- NpTl₂O₄ (I4/mmm): DFT-r2SCAN electron density of states mass 5.6 m_e, effective density of conduction states at 300 K 3.3e+20 per cm³, distance to the next conduction band of its spin 0.00 eV, hole mass 45 m_e, hole density of states mass 21 m_e, effective density of valence states at 300 K 2.5e+21 per cm³